Calculated properties

compound & symmetry & system & lab value & functional & remark & result \\
\hline
orthorhombic CaF2 & - & - & CaF2 (Fm-3m): Young's modulus 98.6 GPa (298 K, Irtran 3), longitudinal speed of sound 6.679 km/s (295.5 K, Hill average of single-crystal constants), transverse speed of sound 3.64 km/s (isotropic average); CaF2 (fluorite, Fm-3m): shear modulus 44.4 GPa, Poisson's ratio 0.29 & DFT (PBEsol) & - & Hill shear modulus 32.55 GPa; Hill Young's modulus E_H 85.98 GPa; VRH Poisson's ratio 0.321; longitudinal sound velocity v_l (polycrystalline) 5.902 km/s; transverse wave speed c_T in a polycrystalline solid 3.033 km/s \\
SrMg2Zn2 & C2/m & - & - & r2SCAN meta-GGA & - & lowest optical phonon frequency at Γ (imaginary shown as negative) 81.66 1/cm \\
In6PAs4Sb & P3m1 & - & - & HISS & - & atomic volume 28.4 Å^3/atom \\
Nb4Au3 & P6/mmm & - & - & r2SCAN meta-GGA & - & atomic volume 17.8 Å^3/atom \\
GaAl2P3 & Immm & on the lattice of GaAl2As3 & - & DFT-LDA & - & density of states N(E) averaged over approximately E_F ± 0.2 eV 0.508 states/eV per atom \\
Zr2VFe3 & R-3m & at 16 GPa & - & OFR2 & - & calculated energy gap 0.00 eV \\
MgZnInSn & P3m1 & - & - & DFT (PBEsol) & - & density of states N(E) averaged over approximately E_F ± 0.2 eV 0.406 states/eV per atom; ⟨v_F⟩ 8.763 10⁵ m/s; Hill shear modulus 13.73 GPa; Hill Young's modulus E_H 37.37 GPa; elastic stiffness constant C11 66.22 GPa; elastic stiffness constant C12 39.05 GPa \\
Ta2MoSe4Te2 & P3m1 & - & - & DFT-LDA & - & density of states N(E) averaged over approximately E_F ± 0.2 eV 0.689 states/eV per atom \\
Y2Se2Te & Immm & - & - & DFT (PBEsol) & - & atomic volume 30.9 Å^3/atom \\
GeSiC2 & P-6m2 & at 6 GPa & - & DFT-LDA & - & calculated energy gap 1.05 eV \\
CaBiO3 & R3 & at 10 GPa & - & r²SCAN+D3(BJ)-ATM & doubtful & birefringence Δn (n_e − n_o) -0.017 \\
MgCN2 & R-3m & -0.5% uniaxial strain along [0001] & - & HSE06 hybrid DFT & - & calculated E_g^dir 5.878 eV; strain energy per atom 0.335 meV/atom; uniaxial stress (tension positive) -1.810 GPa \\
CdHgZn3Te5 & R3m & - & - & DFT (PBEsol) & doubtful & lattice thermal conductivity at 300 K, averaged over x, y and z 2.589 W/(m K); mean κ_lat of the monoisotopic crystal at T = 300 K 2.630 W/(m K) \\
LaCuIn & P63/mmc & - & - & r2SCAN meta-GGA & doubtful: it relaxed to a cell whose proportions differ from the given one's by over 8%; without LO-TO splitting & highest optical phonon frequency at Γ 164 1/cm \\
HfTi2GeO8 & Cmm2 & - & - & HSE06+BSE & - & binding energy of the lowest Q = 0 exciton 0.417 eV; refractive index at 589 nm including excitonic effects 2.393 \\
Ta2CoAl3 & R-3m & - & - & SevenNet-l3i5 (machine-learned potential) & - & elastic stiffness constant C44 76.46 GPa; VRH Poisson's ratio 0.303; longitudinal sound velocity v_l (polycrystalline) 5.359 km/s; transverse wave speed c_T in a polycrystalline solid 2.848 km/s; elastic-constant Debye temperature T_D 386.7 K \\
HfNbRuZn & I4/mmm & +3.38% shear strain between [001] and [110] & - & r²SCAN+SOC & - & calculated energy gap 0.00 eV \\
Mo2Ru3Ni & P-6m2 & +2.25% shear strain between [11-20] and [1-100] & - & HSE06 hybrid DFT & doubtful & strain energy per atom 2.675 meV/atom; shearing stress (τ) 2.676 GPa \\
Co2Pt8ZnCd & I4/mmm & at 5 GPa & - & r2SCAN meta-GGA & - & magnetic moment 0.47 Bohr magnetons per atom \\
Al2B4N3P3 & C222 & +3% uniaxial strain along [100] & - & MN12-SX & - & calculated E_g^dir 1.471 eV \\
CaAl2C2 & P-3m1 & - & - & PET-MAD-S 1.6 (machine-learned potential) & - & atomic volume 13.1 Å^3/atom \\
Cd5STe4 & Imm2 & - & - & r2SCAN meta-GGA & - & highest Γ-point phonon frequency of the simulation cell 258.4 1/cm \\
Zn4SSe2Te & Pmm2 & - & - & WC & - & lowest optical phonon frequency at Γ (imaginary shown as negative) 43.79 1/cm \\
Y2RuMg & P4/mmm & - & - & revTPSS & - & calculated energy gap 0.00 eV \\